Calculations on Er6Pd2Al in Immm with r2SCAN meta-GGA yield a weight gain in the first step of magnesium uptake of 2.0 %.
With r²SCAN+rVV10, we obtain for As4 Cd1 Ga4 S1 in R3m, No. 160 a weight gain in the first step of magnesium uptake of 3.4 %.
With r2SCAN meta-GGA, we obtain for O1 Sc6 Sn2 in Fm-3m, No. 225 a weight gain in the first step of magnesium uptake of 4.0 %.
Calculations on Na1 Pd4 Zn8 in I4/mmm, No. 139 with r2SCAN meta-GGA yield a weight gain in the first step of magnesium uptake of 12.2 %.
With r2SCAN meta-GGA, we obtain for Dy2 Fe1 Ga6 in Fm-3m, No. 225 a weight gain in the first step of magnesium uptake of 1.4 %.
Calculations on Mg2NiO3 in Immm with r²SCAN+rVV10 yield a weight gain in the first step of magnesium uptake of 4.7 %.
With r2SCAN meta-GGA, we obtain for Ca1 La5 Te8 in I-4, No. 82 a weight gain in the first step of magnesium uptake of 2.8 %.
With r2SCAN meta-GGA, we obtain for Al1 Fe3 Mn4 in Immm, No. 71 a weight gain in the first step of magnesium uptake of 16.4 %.
Calculations on Mg1 Ni2 O6 Sb1 in R3, No. 146 with r²SCAN+rVV10 yield a weight gain in the first step of magnesium uptake of 3.4 %.
With r2SCAN meta-GGA, we obtain for Se1 Zr2 in P6_3/mmc, No. 194 a weight gain in the first step of magnesium uptake of 9.3 %.
With r2SCAN meta-GGA, we obtain for Al2 Er6 Ge7 in C2/m, No. 12 a weight gain in the first step of magnesium uptake of 4.7 %.
Calculations on Zr3N in R-3c with r2SCAN meta-GGA yield a weight gain in the first step of magnesium uptake of 8.4 %.
With r2SCAN meta-GGA, we obtain for SrMgAg2 in Pnma a weight gain in the first step of magnesium uptake of 22.3 %.
Calculations on YCu2Al5 in Immm with r2SCAN meta-GGA yield a weight gain in the first step of magnesium uptake of 6.9 %.